DFT results

potassium lead thorium fluoride (K3Pb5ThF17) in No. 1, element: F; r2SCAN, harmonic; root-mean-square displacement of F along one axis at 298 K by r2SCAN 0.146 Å